DFT results

CoPtCu6 (P-6m2) by r²SCAN+rVV10 -> net moment 0.22 μB per atom
CoPt2Ni (Pmmm), +3% biaxial strain in the (100) plane by DFT (PBEsol) -> net moment 0.81 μB per atom
CsCl-type CoFe, -1.2% biaxial strain in the (001) plane by r2SCAN meta-GGA -> net moment 2.38 μB per atom [experiment: unstrained CoFe (ordered CsCl type, Pm-3m): saturation moment per atom 2.5 μB (298 K, atomically ordered, approximate value)]
tetragonal bismuth iron oxide, +0.8% biaxial strain in the (001) plane by vdW-DF -> net moment 0.00 μB per atom [experiment: BiFeO3 (perovskite): saturation moment per atom 0.01 μB (in a saturating field, 5 K, weak ferromagnetism of canted antiferromagnet, epitaxial film, SQUID magnetometry)]